DFT results

crystal & symmetry & system & method & remark & defect formation enthalpy ΔH$_f$ [eV] \\
\hline
CuPd$_9$Pt$_2$ & P4/mmm, tetragonal & neutral nitrogen interstitial defect (N$_\text{i}$), relative to the pure elements, supercell of 48 atoms & r2SCAN meta-GGA & - & 1.71 \\
RuPtGa2 & P4/mmm & neutral Pt vacancy, 32-atom cell, from the pure elements & mBEEF & doubtful: it includes the strain energy of another functional's geometry & 1.55 \\
Pt$_3$TaSe$_6$Te$_2$ & P3m1, trigonal & neutral missing selenium atom (v$_\text{Se}$) (site 1 of 6), relative to the pure elements, supercell of 36 atoms & DFT-LDA & doubtful: it includes the strain energy of another functional's geometry & 2.63 \\
Cu$_4$Sr$_2$AsSb$_3$ & P-4m2, tetragonal & neutral arsenic on the antimony site (As$_\text{Sb}$) (4-fold site), relative to the pure elements, supercell of 30 atoms & r2SCAN meta-GGA & - & -0.28 \\
Co4AsSb3 & Pmm2 & neutral Co-on-Sb antisite (site 2 of 3), 32-atom cell, from the pure elements & PET-OMat-S (machine-learned potential) & - & 1.97 \\
Al$_5$InP$_3$As$_3$ & P3m1, trigonal & neutral phosphorus on the arsenic site (P$_\text{As}$) (site 1 of 3), relative to the pure elements, supercell of 36 atoms & SCAN & doubtful: it includes the strain energy of another functional's geometry & -0.26 \\
CaAgAl6 & P4/mmm & neutral Al-on-Ca antisite, 32-atom cell, from the pure elements & HSE06 hybrid DFT & doubtful: it includes the strain energy of another functional's geometry & 2.56 \\
Zr$_6$C$_3$O$_2$ & C2/m, monoclinic & neutral missing carbon atom (v$_\text{C}$) (site 1 of 2), relative to the pure elements, supercell of 33 atoms & HSE06 hybrid DFT & doubtful: it includes the strain energy of another functional's geometry & 3.04 \\
In5Ga3P8 & Cm & neutral In vacancy (site 3 of 5), 32-atom cell, from the pure elements & GGA-PBEsol & - & 3.82 \\
In$_6$Y$_2$La & P6/mmm, hexagonal & neutral yttrium self-interstitial (Y$_\text{i}$), relative to the pure elements, supercell of 27 atoms & HSE06 hybrid DFT & doubtful: it includes the strain energy of another functional's geometry & 2.89 \\
Al$_5$In$_3$PAs$_7$ & R3m, rhombohedral & neutral aluminum on the indium site (Al$_\text{In}$) (site 1 of 3), relative to the pure elements, supercell of 48 atoms & GGA-PBEsol & doubtful: it relaxed to a cell whose proportions differ from the given one's by over 8% & -0.67 \\
Sn6GeO8 & P63mc & neutral O vacancy (site 4 of 4), 30-atom cell, from the pure elements & MS2 & doubtful: it includes the strain energy of another functional's geometry & 3.41 \\